DFT results

Ni2VGe [#11], (010)-oriented surface, 3.8 Å film / r2SCAN meta-GGA / surface energy 1.78 J/m²
MoV2Nb [#123], (110)-oriented surface, 8.7 Å film / optB88-vdW (remark: doubtful: it includes the strain energy of another functional's geometry) / surface energy 2.54 J/m²